First-principles data

Compound & Case & Theory & Remark & Result \\
\hline
Pca2_1 Hf₀.₅Zr₀.₅O₂:(Gd,Sc) with 6.25% Gd and 6.25% Sc on the cation sublattice and 3.12% charge-compensating V_O on the O sublattice & 0 GPa, Hf₁₄Zr₁₄Gd₂Sc₂O₆₂ quasirandom supercell, single configuration & DFT-PBEsol & not checked against measurements; the polar phase is strongly distorted; 4f levels left out & calculated band gap (counting any defect levels) 3.84 eV \\
w-Al₀.₇₅Sc₀.₂₅N:La with La at 12.5% of cation sites & zero pressure, single Al₃₀Sc₁₂La₆N₄₈ SQS realization, uniform (no nucleation or domain walls) switching through the layered hexagonal structure & HSE06 on r2SCAN+rVV10 geometries & - & calculated band gap (at the transition state) 2.70 eV \\
wurtzite GaN with Sc on 33.3% of the cation sites & (0001) film at -1% biaxial strain, one quasi-random Ga32Sc16N48 cell, lowest unconstrained path found for polarization reversal in 48 formula units & HSE06 on r2SCAN+rVV10 geometries & - & calculated band gap (at the transition state) 3.44 eV \\
polar orthorhombic (Pca21) ZrO2 with Sr on 6.25% of the cation sites and compensating vacancies on 3.12% of the O sites & stress-free, one quasi-random Zr30Sr2O62 cell, uniform polarization reversal with oxygen crossing the cation planes, through Pbcm & HSE06 on r2SCAN+rVV10 geometries & - & calculated band gap (at the transition state) 4.85 eV \\
w-Al₀.₈₃Sc₀.₁₇N:Gd with Gd at 16.7% of cation sites & 0 GPa, Al₃₂Sc₈Gd₈N₄₈ quasirandom supercell, single configuration & DFT-HSE06 & this method missed its lab check; 4f levels left out & calculated band gap (counting any defect levels) 4.11 eV \\
Hf₀.₅Zr₀.₅O₂ (Pca2₁) doped with Ti at 18.8% of the cation sublattice & σ = 0, Hf₁₃Zr₁₃Ti₆O₆₄ SQS (one configuration), homogeneous P reversal through P4_2/nmc & HSE06 on r2SCAN+rVV10 geometries & the tetragonal structure is distorted & calculated band gap (at the transition state) 4.52 eV \\
perovskite SrZrO3 & (111) film at -2% biaxial strain, space group P21/c & DD-PBE0 on r2SCAN+rVV10 geometries & not checked against measurements & calculated band gap 5.83 eV \\
In/Cl co-substituted anatase TiO₂ with 2 In on the Ti sublattice and 2 Cl on the O sublattice per 8 f.u. & most stable of the configurations tested, unstressed, monoclinic Cm & DD-PBE0 on r2SCAN+rVV10 geometries & not checked against measurements; the anatase cell is probably only metastable & calculated band gap 4.76 eV \\
ZrO₂ (Pca2₁) doped with Ti at 6.25% of the cation sublattice & epitaxial constraint: polar phase (111), biaxial strain -2%, orientation of lowest energy for this phase, 1 SQS, Zr₃₀Ti₂O₆₄ & DFT-PBEsol & not checked against measurements & calculated band gap (counting any defect levels) 3.08 eV \\
Zn-Ti co-doped wurtzite AlN with 12.5% Zn and 12.5% Ti on the cation sites & 0 GPa, Al₃₆Zn₆Ti₆N₄₈ quasirandom supercell, single configuration & r2SCAN+rVV10 & the same calculation in HSE06 missed its lab check & calculated band gap (counting any defect levels) 1.43 eV \\
monoclinic Hf₀.₅Zr₀.₅O₂ (P21/c) & epitaxial constraint: polar phase (001), biaxial strain -2%, orientation of lowest energy for this phase, 1 SQS, Hf₁₆Zr₁₆O₆₄ & DFT-r2SCAN & not checked against measurements & calculated band gap 4.36 eV \\
antipolar Pbca Hf₀.₅Zr₀.₅O₂ co-doped with 12.5% La and 6.25% Si on the cation sublattice and charge-compensated by 3.12% vacancies on the O sublattice & 0 GPa, Hf₁₃Zr₁₃La₄Si₂O₆₂ quasirandom supercell, single configuration & DFT-r2SCAN & not checked against measurements & calculated band gap (counting any defect levels) 4.28 eV \\
vacancy-compensated Mg-doped HfO₂ in the antipolar Pbca structure, 3.12% Mg on cation sites, 1.56% V_O on O sites & epitaxial constraint: polar phase (111), biaxial strain -1%, orientation of lowest energy for this phase, 1 SQS, Hf₃₁MgO₆₃ & HSE06 on r2SCAN+rVV10 geometries & not checked against measurements & calculated band gap (counting any defect levels) 5.50 eV \\
HfO₂ in the monoclinic P21/c structure with 3.12% O-site vacancies, uncompensated & pseudomorphic to the polar phase's (001) plane biaxially strained by 0%, adopting its own minimum-energy orientation, Hf₃₂O₆₂ cell & r2SCAN+rVV10 & not checked against measurements & calculated band gap (counting any defect levels) 1.38 eV \\
polar o-ZrO₂ with 3.12% of the cations replaced by Ba and 1.56% of the O sites left vacant as compensation & (001) film, εxx = εyy = 0%, single SQS cell (Zr₃₁BaO₆₃) & HSE06 on r2SCAN+rVV10 geometries & not checked against measurements & calculated band gap (counting any defect levels) 5.29 eV \\
Sr-deficient SrHfO₃ perovskite (1 Sr vacancy and 2 H on interstitial sites per 8 f.u.) & lowest-energy configuration found, zero stress, space group Pm & HSE06 on r2SCAN+rVV10 geometries & not checked against measurements & calculated band gap 5.55 eV \\
Pbcn-phase HfO₂ with Sr substituting 3.12% of the cations, compensated by O vacancies at 1.56% of O sites & epitaxial constraint: polar phase (001), biaxial strain -3%, orientation of lowest energy for this phase, 1 SQS, Hf₃₁SrO₆₃ & r2SCAN+rVV10 & not checked against measurements & calculated band gap (counting any defect levels) 4.16 eV \\
wurtzite-type AlN containing Zr at 12.5% of cation sites and charge-balancing cation vacancies at 4.17% of cation sites & 0 GPa, Al₄₀Zr₆N₄₈ quasirandom supercell, single configuration & HSE06 on r2SCAN+rVV10 geometries & this method missed its lab check & calculated band gap (counting any defect levels) 3.63 eV \\
zb-GaN supercell with Zn substituted at 12.5% of the cation positions and 4.17% of the N positions emptied to compensate & 0 GPa, Ga₄₂Zn₆N₄₆ quasirandom supercell, single configuration & DFT (LDA) & the same calculation in HSE06 missed its lab check & calculated band gap (counting any defect levels) 0.65 eV \\
wurtzite AlN with Li on 16.7% of the cation sites and Ta on 16.7% of the cation sites & stress-free, one quasi-random Al32Li8Ta8N48 cell & DFT-PBEsol & the same calculation in HSE06 missed its lab check & calculated band gap (counting any defect levels) 0.81 eV \\
w-GaN:La with La at 8.33% of cation sites & -1% biaxially strained (0001) film, disorder represented by a single Ga₄₄La₄N₄₈ SQS, concerted polarization flip through the flat-layered hexagonal structure & HSE06 on r2SCAN+rVV10 geometries & - & calculated band gap (at the transition state) 2.49 eV \\
Ge-doped zinc-blende Al₀.₆₇Sc₀.₃₃N (18.8% of cation sites) with 6.25% compensating cation vacancies & 0 GPa, Al₂₀Sc₁₆Ge₉N₄₈ quasirandom supercell, single configuration & DFT-PBEsol & the same calculation in HSE06 missed its lab check & calculated band gap (counting any defect levels) 1.61 eV \\
antipolar orthorhombic (Pbca) Hf0.5Zr0.5O2 with Ti on 6.25% of the cation sites & clamped to the polar phase's (111) plane at -3% biaxial strain, in its own lowest orientation, one quasi-random Hf15Zr15Ti2O64 cell & HSE06 on r2SCAN+rVV10 geometries & not checked against measurements & calculated band gap (counting any defect levels) 4.81 eV \\
Ga,Ta co-doped antipolar orthorhombic Pbca Hf₀.₅Zr₀.₅O₂ with 3.12% Ga and 3.12% Ta on the cation sites & 0 GPa, Hf₁₅Zr₁₅GaTaO₆₄ quasirandom supercell, single configuration & DFT (LDA) & not checked against measurements & calculated band gap (counting any defect levels) 3.64 eV \\
polar orthorhombic (Pca21) ZrO2 with Y on 3.12% of the cation sites and F on 1.56% of the anion sites & stress-free, one quasi-random Zr31YO63F cell & DFT-HSE06 & not checked against measurements & calculated band gap (counting any defect levels) 5.58 eV \\
α-PbO2-type TiO2 with 2 Zn for Ti and 2 O vacancies in 8 formula units & lowest arrangement found, stress-free, space group P1 & HSE06 on r2SCAN+rVV10 geometries & not checked against measurements; the α-PbO2-type cell is probably only metastable; the α-PbO2-type cell is partly reconstructed; the α-PbO2-type cell's phonons weren't tested & calculated band gap 4.32 eV \\
Be-Sn co-doped wurtzite GaN with 25% Be and 25% Sn on the cation sites & 0 GPa, Ga₂₄Be₁₂Sn₁₂N₄₈ quasirandom supercell, single configuration & DFT-PBEsol & the same calculation in HSE06 missed its lab check & calculated band gap (counting any defect levels) 1.02 eV \\
SrTiO₃ perovskite (1 Zn_Ti + 1 O vacancy per 4 f.u.) & most stable of the configurations tested, unstressed, monoclinic Cm & r2SCAN+rVV10 & not checked against measurements; its symmetry isn't settled & calculated band gap 2.21 eV \\
wurtzite AlN with In on 33.3% of the cation sites & (0001) film at -2% biaxial strain, one quasi-random Al32In16N48 cell & DFT (LDA) & the same calculation in HSE06 missed its lab check & calculated band gap (counting any defect levels) 2.14 eV \\
monolayer of GeSe isostructural with SnS & strained by +4% along zigzag and clamped along armchair, atoms relaxed from a polar structure & DFT-PBEsol & not checked against measurements; another form is lower than the polar one & calculated band gap 1.00 eV \\
antipolar orthorhombic (Pbca) ZrO2 with Yb on 6.25% of the cation sites and compensating vacancies on 1.56% of the O sites & stress-free, one quasi-random Zr30Yb2O63 cell & HSE06 on r2SCAN+rVV10 geometries & not checked against measurements; 4f levels left out & calculated band gap (counting any defect levels) 4.92 eV \\
NaCl-type MgO with 4 Be substituted for Mg per 16 formula units & fully strained (001) epitaxial film on VN, one quasi-random configuration, SG P1 & HSE06 on r2SCAN+rVV10 geometries & not checked against measurements & calculated band gap 6.61 eV \\